When a sheet of SnGeIn4Te8 (C2/m) (1 layer) is calculated with optB88-vdW (remark: doubtful: it includes the strain energy of another functional's geometry), the E_form is -0.18 eV/atom.
We ran PBEsol on Cs₈S₂TeSe (No. 12) (remark: doubtful: it relaxed to a cell whose proportions differ from the given one's by over 8%) and found that its incompressibility is 14 GPa.
When intermetallic Zr₄CuGa (No. 124) is calculated with PBEsol, the E_form is -0.30 eV/atom.
We ran r2SCAN on a neutral P monovacancy (VP) in Sc₂PAs (No. 166) (28-site supercell) and found that its D(E) averaged from about 0.4 eV below to about 0.4 eV above EF is 0.221 states/eV per atom.
We ran PBEsol on a neutral Co monovacancy (VCo) in intermetallic MnCo₂Al (No. 123) (32-site supercell) and found that its D(E) averaged from about 0.4 eV below to about 0.4 eV above EF is 0.758 states/eV per atom, its spin polarization ratio near the Fermi energy is 47.27 %, its M_tot per cell is 29.97 Bohr magnetons and its highest spin magnetic moment among all atomic sites is 2.743 Bohr magnetons.
We ran mTASK on intermetallic La₁₂AgAl₃ (No. 123) and found that its D(E) averaged from about 0.4 eV below to about 0.4 eV above EF is 0.999 states/eV per atom.
When Ca2MgCu4 (I4/mcm) is calculated with PBEsol, the E_form is -0.03 eV/atom.
When vanadium molybdenum carbide (VMoC) (No. 156) is calculated with r²SCAN+SOC (remark: doubtful: it includes the strain energy of another functional's geometry), the E_form is -0.39 eV/atom.
We ran PBEsol on intermetallic V₅Mn₆Al (No. 71) and found that its D(E) averaged from about 0.4 eV below to about 0.4 eV above EF is 0.670 states/eV per atom, its spin polarization ratio near the Fermi energy is -26.64 % and its highest spin magnetic moment among all atomic sites is 0.548 Bohr magnetons.
We ran HSE06 on the neutral C interstitial (Cᵢ) in B2 YIn (Y-rich case, periodic cell with 32 atoms) (remark: doubtful: it includes the strain energy of another functional's geometry) and found that its E_form is 0.41 eV.
When MgHg2Zn2Te5 (I-4m2) is calculated with r2SCAN, the E_form is -0.50 eV/atom.
When an In atom occupying a Si lattice site (InSi) in Sc₆SiS₅ (No. 12) (1 in every 4 substituted) is calculated with LDA, the D(E) averaged from about 0.4 eV below to about 0.4 eV above EF is 0.455 states/eV per atom.
We ran PBEsol on a neutral Zr monovacancy (VZr) (14-fold site) in zirconium iridium telluride (Zr₆IrTe₂) (No. 157) (27-site supercell) and found that its D(E) averaged from about 0.4 eV below to about 0.4 eV above EF is 0.767 states/eV per atom.
When a Re atom occupying a Fe lattice site (ReFe) in barium ruthenium iron oxide (Ba₃RuFe₂O₉) (No. 164) (1 in every 4 substituted) is calculated with r2SCAN (remark: doubtful), the substitution energy E_sub is -2.41 eV.
We ran HSE06 on beryllium zinc mercury telluride (BeZn₃HgTe₅) (No. 1) and found that its volumetric mass density is 6.071 g/cc, its ⟨dNN⟩ is 2.570 Å, its unit-cell parameter a is 6.123 Å, its cell length b is 7.469 Å, its c lattice constant is 7.498 Å and its average bond length from Zn to its 4 closest atoms is 2.661 Å.
We ran DD-r²SCANH on a Co atom occupying a Mg lattice site (CoMg) in wurtzite magnesium selenide (No. 186) (1 in every 24 substituted) and found that its calculated largest energy gap near the Fermi level is 4.520 eV, its calculated electronic gap between occupied and empty levels is 4.520 eV, its M_tot per cell is 3 Bohr magnetons and its highest spin magnetic moment among all atomic sites is 2.673 Bohr magnetons. In the lab, undoped MgSe (zinc blende, F-43m) shows a band gap of 4.05 eV (300 K).
We ran r2SCAN on the (100) intermetallic Ir₃Ni surface (No. 139) (d_slab = 3.7 Å) and found that its γ_surf is 2.94 J/m².
When cobalt platinum telluride (Co₂PtTe₆) (No. 162) is calculated with BEEF-vdW, the calculated band gap Eg is 0.00 eV.
When the (001) intermetallic Ca₅Pt₂ surface (No. 15) (d_slab = 7.5 Å) is calculated with r²SCAN+SOC, the vacuum work function is 2.83 eV.
We ran r²SCANh on Cl substituting for O (3-fold site) in V2O5 (C2/m) (1 in 20) (remark: doubtful: the cell isn't fully relaxed) and found that its calculated largest energy gap near the Fermi level is 1.560 eV, its calculated electronic gap between occupied and empty levels is 1.421 eV, its M_tot per cell is 1 Bohr magnetons and its highest spin magnetic moment among all atomic sites is 0.696 Bohr magnetons. Experimentally, undoped V2O5 (Pmmn) has a band gap of 2.23 eV.
When a Ge atom occupying an Al lattice site (GeAl) in intermetallic Zn₃Al (No. 139) (1 in every 8 substituted) is calculated with HISS, the D(E) averaged from about 0.4 eV below to about 0.4 eV above EF is 0.276 states/eV per atom.
When strontium calcium nickel sulfide (Sr₃Ca₅Ni₂S₁₂) (No. 155) is calculated with LDA (remark: doubtful: it includes the strain energy of another functional's geometry), the E_form is -1.77 eV/atom.
When the (001) Sr₅Se₄Te surface (No. 87) (d_slab = 6.3 Å) is calculated with HSE06, the ⟨dNN⟩ is 3.096 Å, the z_max − z_min of the slab's atomic positions is 3.843 Å and the min. internuclear distance is 3.063 Å.
We ran MACE-MPA-0 (machine-learned potential) on Zr substituting for Ta in TaRuPd2 (P4/mmm) (1 in 8) and found that its substitution energy E_sub is -0.63 eV.